- KNiPaO$_{4}$ in Imma: r²SCAN+U hole mass (along c) 6.2 m_e, hole mass (along a) 12 m_e